DFT results

crystal	space group	theory	hole mass m_h at 9 degrees from [10−1] [m_e]	hole mass m_h at 9 degrees from [101] [m_e]
monoclinic Cs2Ag2ZrSe2S2	C2, #5	r2SCAN+rVV10	0.54	0.77